{"compound": "MnHfO3", "space_group": "Pba2", "method": "r2SCAN+U", "bulk elastic modulus [GPa]": 163}
{"compound": "orthorhombic Hg3Pd2Ir3Te6", "space_group": "Cmcm", "method": "GGA-PBEsol", "net magnetization [μ_B/atom]": 0.00}
{"compound": "cubic Rb2LiSbCl6", "space_group": "Fm-3m", "method": "r2SCAN+rVV10", "density [g/cm3]": 3.12, "energy relative to the most stable decomposition products [meV atom⁻¹]": 17, "cohesive energy of the solid [eV per atom]": 3.18}
{"compound": "corundum-type Mg4Ta2O9", "space_group": "P-3c1", "method": "r²SCAN", "formation energy from the elements [eV per atom]": -3.11}